Simulation summary

1. HfZrSe2Te2 (space group Pm), sheet, 1 layer: r2SCAN+D3(BJ) electron affinity 4.84 eV
2. LiCl, (110) slab, roughly 12 angstroms thick: PBEsol+D3(BJ) electron affinity 2.00 eV
3. In2Ga2AlN5 (space group C2, monoclinic), (100) face, film 3.7 angstroms in thickness: DFT-HSE06 electron affinity 3.56 eV
4. CsThS2F (space group P21/m, monoclinic), (010) face, film 4.2 angstroms in thickness: HSE12 electron affinity 1.72 eV
5. GaAlS3, neutral Ga-on-Al antisite in a sheet, 20-atom cell: DFT-r2SCAN electron affinity 4.29 eV
6. AlNbO4 (space group C2/c, monoclinic), (010) face, film 10.1 angstroms in thickness: DFT-HSE06 electron affinity 3.54 eV
7. LaH2I (space group P-3m1, trigonal), atomically thin sheet, 1L nanosheet: r2SCAN+D3(BJ)+SOC electron affinity 3.72 eV
8. AsP (space group P21/m, monoclinic), atomically thin sheet, 2L: r2SCAN+D3(BJ) electron affinity 4.27 eV
9. GeSi2 (space group Pmna, orthorhombic), (001) face, slab thickness 8.3 Å, H-passivated: DFT-PBEsol electron affinity 3.70 eV
10. FeGeOSe (space group Pca21, orthorhombic), atomically thin sheet, 2L: r2SCAN+rVV10 (remark: not the ground state; doubtful: the cells may differ in a second way, such as a distortion that only some of them made, so their differences needn't come from the stated change) electron affinity 4.23 eV
11. KIrF6 (space group R-3m, rhombohedral), (11-20) face, film 3.8 angstroms in thickness: HISS electron affinity 6.26 eV
12. WMoVSe6 (space group Cm, monoclinic), atomically thin sheet, 1L nanosheet: r2SCAN+D3(BJ) electron affinity 5.18 eV
13. BaO (space group P63/mmc, hexagonal), (10-10) face, film 15.6 angstroms in thickness: DFT-r2SCAN electron affinity 0.81 eV [experiment: BaO (Fm-3m): electron affinity 0.57 eV]
14. KAuCdS2 (space group P2/c, monoclinic), (010) face, film 16.0 angstroms in thickness: r2SCAN+rVV10 electron affinity 2.73 eV
15. ZnGa4As4S (space group R3m), (11-20) surface, 4.0 Å film: DFT-PBEsol electron affinity 3.71 eV
16. SiGe (space group P4122), (001) surface, 9.7 Å film, hydrogen-capped: optB86b-vdW electron affinity 3.76 eV
17. Sc2Se2Te (space group Immm, orthorhombic), (100) face, film 5.9 angstroms in thickness: DFT-HSE06 electron affinity 4.25 eV
18. GaAl4N5 (space group Immm, orthorhombic), (001) face, film 7.2 angstroms in thickness: HISS electron affinity 3.09 eV
19. LiNbO2 (space group R3m), (11-20) surface, 5.8 Å film: r2SCAN+D3(BJ) electron affinity 2.75 eV
20. SnGe3S2Se2 (space group R3m, rhombohedral), (11-20) face, film 7.8 angstroms in thickness: HSEsol electron affinity 3.92 eV
21. Rh2O3(II), (100) face, film 14.5 angstroms in thickness: SCAN+rVV10 electron affinity 3.91 eV
22. Rb4OBr2 (space group I4/mmm, tetragonal), (001) face, film 8.5 angstroms in thickness: DFT-PBEsol electron affinity 1.52 eV
23. MgMoN2 (space group P63/mmc, hexagonal), (11-20) face, film 7.2 angstroms in thickness: r2SCAN+D3(BJ) electron affinity 3.43 eV
24. HgZn4S3Te2 (space group R3m, rhombohedral), (11-20) face, film 4.1 angstroms in thickness: DFT-r2SCAN electron affinity 3.40 eV